Computed values

| crystal | system | theory | remark | ΔE vs. bulk rutile (P42/mnm) + free H2O at 0 K [meV per cation] |
|---|---|---|---|---|
| free-standing TiO2 in the rutile structure (P42/mnm, (100) slab, thickness = 6 cation layers) | (2×2) cell, 5 H2O(ads)/54 Å² on each side | r2SCAN on r2SCAN+rVV10 geometries | not checked against measurements; these methods wrongly put other TiO2 phases below rutile | -135.9 |